DFT results

Compound & Symmetry & System & Method & Calculated electronic band gap [eV] & experiment \\
\hline
HfZrO4 (hafnium zirconium oxide) & Pc, no. 7 & - & GLLB-SC & 7.2 & - \\
LaGaO3 (lanthanum gallium oxide) & Pm-3m, no. 221 & - & HSE06@PBE & 5.1 & LaGaO3 (orthorhombic perovskite, Pnma): band gap 4.4 eV \\
intermetallic CdMnBi2 & P4/nmm, no. 129 & - & HSE03 & 0.0 & - \\
AgAsSe2 & R-3m, no. 166 & at p = 2 GPa & r²SCAN+D3(BJ) & 0.0 & AgAsSe2 (rocksalt (B1), Fm-3m) at ambient pressure: band gap 0.9 eV \\